Simulation summary

ordered In0.25Ga0.75N (No. 6), -2% uniaxial strain along [010]
functional: PET-OMAD-S (machine-learned potential)
strain energy: 3.592 meV/atom
uniaxial stress (+ tensile, − compressive): -4.673 GPa

Hg6SSe2Te3 (No. 156), +5.4% shear strain between [0001] and [1-100]
functional: Stillinger-Weber (force field)
strain energy: 4.163 meV/atom
shear stress σ_s: 0.815 GPa

intermetallic LuNi5 (No. 191), +2% uniaxial strain along [1-100], other dimensions held
functional: MACE-MPA-0 (machine-learned potential)
strain energy: 4.178 meV/atom
uniaxial stress (+ tensile, − compressive): 4.889 GPa

vanadium rhenium sulfide VReS4, 2D sheet, +1.5% uniaxial strain along a shortest lattice vector
functional: PBE
strain energy: 2.161 meV/atom
in-plane uniaxial stress (+ tensile, − compressive): 1.752 N/m

NbWSe3S, 2D sheet, +0.8% biaxial strain in its plane
functional: CHGNet 0.3.0 (machine-learned potential)
strain energy: 1.444 meV/atom
mean normal membrane stress (tension positive): 0.838 N/m

barium strontium titanium oxide BaSrTi2O6 (No. 107), +3% uniaxial strain along [100]
functional: PET-OMAD-S (machine-learned potential)
strain energy: 8.651 meV/atom
uniaxial stress (+ tensile, − compressive): 7.497 GPa

ordered HgSe0.25Te0.75 (No. 215), -1.2% uniaxial strain along [111]
functional: SevenNet-0+D3(BJ) (machine-learned potential)
strain energy: -7.084 meV/atom
uniaxial stress (+ tensile, − compressive): -0.062 GPa

Sb2Se2Te (No. 166), +3% biaxial strain in the (0001) plane
functional: PBE+D3
strain energy: 12.30 meV/atom
⟨σ_∥⟩ (tension positive): 2.204 GPa

Na4LiF5 (R-3m), +0.5% uniaxial strain along [0001]
functional: SevenNet-l3i5 (machine-learned potential)
strain energy: 0.066 meV/atom
uniaxial stress (+ tensile, − compressive): 0.360 GPa

cubic Cs3AlF6 (Fm-3m), +1% uniaxial strain along [111]
functional: PBE
strain energy: -0.066 meV/atom
uniaxial stress (+ tensile, − compressive): 0.075 GPa

SnGe3 (P-3m1), -0.8% biaxial strain in the (0001) plane
functional: PBEsol
strain energy: 1.400 meV/atom
⟨σ_∥⟩ (tension positive): -1.087 GPa

NaTiSi2O6 pyroxene (No. 15), +1.5% uniaxial strain along [100]
functional: MACE-MPA-0 (machine-learned potential)
strain energy: 1.058 meV/atom
uniaxial stress (+ tensile, − compressive): 2.004 GPa

sodium tantalum niobium oxide Na2TaNbO6 (No. 123), -2% biaxial strain in the (001) plane
functional: PBE
strain energy: 16.05 meV/atom
⟨σ_∥⟩ (tension positive): -10.52 GPa

HfTiOs2As2 (Amm2), +1% biaxial strain in the (100) plane
functional: LDA
strain energy: 2.046 meV/atom
⟨σ_∥⟩ (tension positive): 1.182 GPa

Cs2SnI6 (Fm-3m), +2% uniaxial strain along [111]
functional: PBE
strain energy: 0.599 meV/atom
uniaxial stress (+ tensile, − compressive): 0.202 GPa

β-MoSi2 (No. 180), +3% biaxial strain in the (0001) plane
functional: r2SCAN
strain energy: 29.47 meV/atom
⟨σ_∥⟩ (tension positive): 11.21 GPa

tin lead oxide SnPbO2 (No. 99), -3% biaxial strain in the (001) plane
functional: r2SCAN+rVV10
strain energy: 18.38 meV/atom
⟨σ_∥⟩ (tension positive): -5.381 GPa

CoPt2NiAl4 (I4mm), -2% biaxial strain in the (001) plane
functional: PET-OMat-S (machine-learned potential)
strain energy: 2.765 meV/atom
⟨σ_∥⟩ (tension positive): -1.934 GPa

calcium zinc oxide Ca4ZnO5 (No. 139), -1.5% uniaxial strain along [001]
functional: PBE
strain energy: 1.839 meV/atom
uniaxial stress (+ tensile, − compressive): -2.838 GPa

sodium lithium cobalt oxide NaLiCo2O4 (No. 25), -2.4% uniaxial strain along [001]
functional: PET-OMAD-S (machine-learned potential)
strain energy: 0.920 meV/atom
uniaxial stress (+ tensile, − compressive): -1.109 GPa

Sb2SeTe2, 2D sheet, +1% uniaxial strain along a shortest lattice vector
functional: MACE-MPA-0 (machine-learned potential)
strain energy: 0.394 meV/atom
in-plane uniaxial stress (+ tensile, − compressive): 0.399 N/m

GeSi2N4 (R3m), +3% uniaxial strain along [0001]
functional: PET-OMat-S (machine-learned potential)
strain energy: 14.97 meV/atom
uniaxial stress (+ tensile, − compressive): 17.51 GPa

WSiGe (No. 153), +1.5% uniaxial strain along [0001], other dimensions held
functional: r2SCAN
strain energy: 3.872 meV/atom
uniaxial stress (+ tensile, − compressive): 5.660 GPa

sodium niobium oxide Na3NbO8 (No. 121), -2% biaxial strain in the (001) plane
functional: PET-OMAD-S (machine-learned potential)
strain energy: 4.411 meV/atom
⟨σ_∥⟩ (tension positive): -2.984 GPa

indium gallium oxide InGaO3 (No. 155), -1.5% biaxial strain in the (11-20) plane, other dimensions held
functional: PET-OMAD-S (machine-learned potential)
strain energy: 6.531 meV/atom
⟨σ_∥⟩ (tension positive): -6.433 GPa

W5Mo3 (P2), +3.38% shear strain between [001] and [010]
functional: EAM (force field)
strain energy: 8.015 meV/atom
shear stress σ_s: 4.806 GPa

yttrium scandium indium nitride YSc2InN4 (No. 119), +2% biaxial strain in the (001) plane
functional: PET-OMAD-S+D3(BJ) (machine-learned potential)
strain energy: 10.88 meV/atom
⟨σ_∥⟩ (tension positive): 6.925 GPa

tsumoite (BiTe), +4.5% shear strain between [0001] and [1-100]
functional: GFN1-xTB (tight binding)
strain energy: 11.56 meV/atom
shear stress σ_s: 2.268 GPa

willemite-II Si3N4, +2% biaxial strain in the (001) plane, other dimensions held
functional: PBEsol
strain energy: 13.17 meV/atom
⟨σ_∥⟩ (tension positive): 10.84 GPa

Mg3Zn2O5 (C2/m), +3% uniaxial strain along [001]
functional: PBEsol
strain energy: 7.376 meV/atom
uniaxial stress (+ tensile, − compressive): 8.607 GPa

ruthenium iridium niobium oxide RuIr2NbO8 (No. 35), -0.8% uniaxial strain along [001]
functional: MACE-MPA-0 (machine-learned potential)
strain energy: 0.398 meV/atom
uniaxial stress (+ tensile, − compressive): -1.369 GPa

Sc4InN5 (R-3m), +0.8% biaxial strain in the (0001) plane
functional: PBEsol
strain energy: 2.119 meV/atom
⟨σ_∥⟩ (tension positive): 3.725 GPa